Computed values

* IrPt<sub>3</sub>B<sub>8</sub> in Fmm2, no. 42: RPA@r2SCAN (remark: doubtful: the cell and its end members may not have kept one structure) mixing enthalpy with respect to Pmmn IrB<sub>2</sub> and Pmmn PtB<sub>2</sub> 8.832 meV per atom